DFT results

formula; space group; case; theory; remark; E_vac − E_VBM [eV]; measured
hexagonal La2O2S(10-11) surface; -; 6.2 Å film; LDA; -; 5.00; -
ordered GaSe0.75S0.25; Cm, No. 8; two-dimensional structure, 1 layer; LDA; doubtful; 5.92; -
rock-salt AgCl(001) surface; Fm-3m, No. 225; 10.9 Å film; PBE+D3; -; 5.41; AgCl (Fm-3m): ionisation energy 6 eV (photoemission threshold)
2H-WSSe; -; two-dimensional structure, 3 layers; vdW-DF-cx; doubtful; 4.06; -
Hf2ZrS4Se2; C2/m; sheet, 2 layers; PBE+D3(BJ); -; 5.92; -
MgTiO3; C2/m; (001) surface, 19.1 Å film; r2SCAN; -; 6.76; -
tetragonal SnO; -; two-dimensional structure, 4 layers; PBE+D3(BJ); -; 4.20; SnO (P4/nmm): ionisation energy 4.65 eV (film, p-type, measured in air, photoelectron spectroscopy in air)
SrBiO2I(100) surface; Cmcm, No. 63; 5.9 Å film; PBE; -; 6.08; -
orthorhombic MgSiN2(010) surface; -; 16.2 Å film; PBEsol; -; 5.54; -
BiSbTe3; P2/m, No. 10; two-dimensional structure, 1 layer; PBE+D3(BJ); -; 5.09; -
Bi2O2Se(100) surface; I4/mmm, No. 139; 7.7 Å film; PW91; -; 4.89; Bi2O2Se (I4/mmm): ionisation energy 5.1 eV (n-type, valence band level)
Cu3In2AlO6; -; (100) thin film, about 14 Å thick (on the ordered crystal's own axes); PBEsol; -; 5.74; -
ordered Mg0.5Zn0.5O(11-20) surface; P3m1, No. 156; 8.2 Å film; HSE06@PBE; -; 7.23; -
orthorhombic tridymite (SiO2); C222_1, No. 20; (110) slab, 4.4 Å film; PBE; -; 8.33; SiO2 (amorphous): ionisation energy 9.4 eV
10H-PbI2; P3m1; sheet, 3 layers; HSE06@PBE; -; 6.70; -
Cd2V2O7(110) surface; C2/m, No. 12; 10.9 Å film; PBE; -; 7.19; -